Ru (Fm-3m, #225), Si replacing Ru at the coherent twin interface with (111) twin plane by r²SCAN (remark: this method missed its lab check; the reference site may not be converged) → Δγ per 1% of sites (dilute random solution estimate) 8.8 mJ/m²